DFT results

formula, system, functional, remark, reaction enthalpy at 298 K [eV]
reaction MoCp(CO)2(NO)(g) + 1/6 (CH3)3CNH2(g) → Mo(s) + 1/6 CH3C(CH2)CH3(g) + 11/8 CH2CHCCH(g) + 3/2 CO2(g) + 7/12 N2(g), -, ωB97M(2) with measured sublimation enthalpies, the same calculation in ωB97M-V missed its lab check, 0.91
reaction Rh(EtCp)(chd)(g) + 9/2 CH3CH(CH3)OH(g) → Rh(s) + 9/2 CH3C(CH3)O(g) + 13/2 C2H4(g), "chd: 1,3-cyclohexadiene", ωB97M(2) with measured sublimation enthalpies, the same calculation in ωB97M-V missed its lab check, 4.78
reaction Ru(CH3)Cp(CO)2(g) + CH3CH2OH(g) → Ru(s) + CpH(g) + CH3CHO(g) + 2 CO(g) + CH4(g), -, ωB97M-V with measured sublimation enthalpies, this method missed its lab check, 0.67
the reaction Cu(acac)2(g) + 2 [AlI3]2(g) + 4 H2(g) → CuAl2(s) + 2 Al(acac)I2(g) + 8 HI(g), acac: acetylacetonate, ωB97M-V with measured sublimation enthalpies and rev-vdW-DF2's formation energy of the solid, this method missed its lab check, 3.61
the reaction Ni(CH2CHCH2)Cp(g) + SiH3N(CH3)2(g) → NiSi(s) + 8/5 CpH(g) + CH3NCH2(g) + 11/5 H2(g), -, CCSD(T) with measured sublimation enthalpies and rev-vdW-DF2's formation energy of the solid, -, 0.23
net reaction MoI₄(g) + 3SiH₃N(CH₃)₂(g) = MoSi₂(s) + SiI₄(g) + 3HN(CH₃)₂(g) + 3H₂(g), -, ωB97M(2) with measured sublimation enthalpies and rev-vdW-DF2's formation energy of the solid, the same calculation in ωB97M-V missed its lab check, -2.99
"reaction of gaseous TaBr₅ with 9/2 SiH₃CH₃(g) to give solid TaSi₂, 5/2 SiBr₂(g), 27/4 H₂(g) and 9/2 CH₃(g)", -, ωB97M-V with measured sublimation enthalpies and rev-vdW-DF2's formation energy of the solid, this method missed its lab check, 10.74
the reaction NbF5(g) + 13/4 SiH4(g) → NbSi2(s) + 5/4 SiF4(g) + 13/2 H2(g), -, CCSD(T) with measured sublimation enthalpies and rev-vdW-DF2's formation energy of the solid, -, -5.42
overall reaction IrF₆ (g) + 3H₂ (g) → Ir (s) + 6HF (g), -, ωB97M-V with measured sublimation enthalpies, this method missed its lab check, -7.48
the reaction Ti(N(CH3)2)4(g) + 3 SiH3Cl(g) → TiSi2(s) + SiHCl3(g) + 4 CH3NCH2(g) + 6 H2(g), -, ωB97M(2) with measured sublimation enthalpies and rev-vdW-DF2's formation energy of the solid, the same calculation in ωB97M-V missed its lab check, 3.56
reaction 2 Ru(chd)(CO)3(g) + 3/2 Si2H6(g) → Ru2Si3(s) + 2 C6H6(g) + 6 CO(g) + 13/2 H2(g), "chd: 1,3-cyclohexadiene", ωB97M(2) with measured sublimation enthalpies and rev-vdW-DF2's formation energy of the solid, the same calculation in ωB97M-V missed its lab check, 0.14